Q: What does r2SCAN meta-GGA give for KRuO3 (R-3) (+4.5% biaxial strain in the (0001) plane) (remark: doubtful)?
A: The strain energy is 50.66 meV per atom.